[DFT-PBE] c-boron nitride, (110) facet, 5.1 Å film (remark: doubtful: it includes the strain energy of another functional's geometry): surface formation energy = 3.0 J/m^2
[DFT-PBEsol] PtCu2 [C2/m], (100) facet, 15.8 Å film (remark: doubtful: it includes the strain energy of another functional's geometry): surface formation energy = 2.2 J/m^2